DFT results

DFT (PBE) gives a (111)-oriented surface of L12 ScIr3 (space group Pm-3m) (4.5 Å film) a vacuum work function of 4.05 eV.
DFT (PBE) gives a neutral vacant selenium site (Va_Se) (next to 2 Bi and 4 Sb) in a sheet of Bi3Sb3Se4Te5 (30-atom cell) (remark: doubtful) a vacuum work function of 4.28 eV.
DFT (PBEsol) predicts that a (110)-oriented surface of TiGeSi (space group F222) (8.5 Å film) has a vacuum work function of 4.07 eV.
DFT-LDA gives a (11-20)-oriented surface of hexagonal molybdenum monophosphide (11.3 Å film) a vacuum work function of 4.86 eV.
rVV10 gives an ultrathin sheet of MnFePBr (space group Pmm2) (2 layers) (remark: doubtful) a vacuum work function of 5.26 eV.
PBE+SOC gives the (001) surface of rock-salt InN (space group Fm-3m) (11.8 Å film) a vacuum work function of 4.18 eV.
DFT-LDA predicts that the (10-10) surface of CoPd (space group P-3m1) (9.1 Å film) has a vacuum work function of 5.35 eV.
DFT (PBEsol) gives the (11-20) surface of TiNbN2 (space group P-6m2) (8.8 Å film) (remark: doubtful) a vacuum work function of 3.59 eV.
DFT (PBEsol) predicts that a (110)-oriented surface of niobium monoarsenide (NbAs) (space group I41md) (6.1 Å film) has a vacuum work function of 3.89 eV.
PBE+D4 predicts that a (100)-oriented surface of intermetallic LiAg3 (space group I4/mmm) (5.9 Å film) has a vacuum work function of 4.00 eV.
DFT (PBEsol) predicts that the (100) surface of D022 NbPd3 (space group I4/mmm) (7.8 Å film) has a vacuum work function of 4.77 eV.
r2SCAN meta-GGA predicts that a (010)-oriented surface of beta-tungsten diphosphide (16.7 Å film) has a vacuum work function of 4.96 eV.
r2SCAN meta-GGA predicts that a (11-20)-oriented surface of iron germanide (Fe3Ge2) (space group P-6m2) (3.9 Å film) (remark: doubtful) has a vacuum work function of 4.57 eV.
PBEsol+D3(BJ) gives a (11-20)-oriented surface of PbSiC2 (space group R3m) (8.5 Å film) a vacuum work function of 4.55 eV.
r2SCAN meta-GGA gives an ultrathin sheet of 1T-titanium(IV) selenide (1 layer) a vacuum work function of 5.43 eV.
DFT-LDA gives an ultrathin sheet of ordered W0.5Mo0.5Te2 (space group Pmn21) (2 layers) a vacuum work function of 4.78 eV.
DFT-LDA gives an ultrathin sheet of palladium tantalum niobium selenide (PdTaNbSe6) (space group Cm) (2 layers) a vacuum work function of 5.53 eV.
DFT-LDA predicts that a (010)-oriented surface of ordered Sn0.5Ge0.25Si0.25 (space group Cm) (5.5 Å film) has a vacuum work function of 4.47 eV.
DFT (PBE) predicts that a (100)-oriented surface of cobalt monoboride (CoB) (space group Pnma) (10.2 Å film) has a vacuum work function of 4.35 eV.
DFT (PBEsol) gives a (010)-oriented surface of intermetallic MoAg (space group P21/m) (12.3 Å film) a vacuum work function of 4.60 eV.
AM05 predicts that a (100)-oriented surface of yttrium ruthenium phosphide (YRu2P2) (space group I4/mmm) (6.0 Å film) has a vacuum work function of 3.90 eV.
DFT (PBE) gives a (010)-oriented surface of intermetallic Ta2W3 (space group Fmmm) (9.1 Å film) a vacuum work function of 4.79 eV.
r2SCAN meta-GGA predicts that a (100)-oriented surface of delta′-dititanium nitride (space group I41/amd) (8.2 Å film) has a vacuum work function of 3.23 eV.
HSE06 hybrid DFT gives a (001)-oriented surface of FeSi-type ruthenium monosilicide (9.5 Å film) a vacuum work function of 4.82 eV.